DFT results

| crystal | symmetry | functional | result |
|---|---|---|---|
| Mn3Fe3PdNi | Cmcm | PBEsol | volume 11.9 Å³/atom |
| ordered RbSbS0.5Se1.5 | P1 | PBEsol | mean electron mass 0.47 m_e |